Simulation summary

crystal & symmetry & theory & remark & E$_{mix}$ (ref. W$_2$PtAl$_3$ and Nb$_2$PtAl$_3$, both R$\bar{3}$m) [meV/atom] \\
\hline
NbWPtAl$_3$ & R3m & AM05 & doubtful: it includes the strain energy of another functional's geometry & -28.72 \\